## Li on Ni's site in amorphous Ni50Zr50, mean over sites
RPBE on r²SCAN geometries results
remark: not checked against measurements; a learned potential made the glass; only 1 site gave a value; sites were chosen for an easy hop of the host's atom
E_b(solute–V_Ni), neighbouring pair, positive for attraction: -0.11 eV
vacancy-mediated migration barrier into an adjacent Ni vacancy: 0.17 eV

## B on Ni's site in amorphous Ni50Ta50, mean over sites
PBEsol on r²SCAN geometries results
remark: not checked against measurements; a learned potential made the glass; only 2 sites gave a value; sites were chosen for an easy hop of the host's atom
E_b(solute–V_Ni), neighbouring pair, positive for attraction: 0.38 eV
vacancy-mediated migration barrier into an adjacent Ni vacancy: 1.40 eV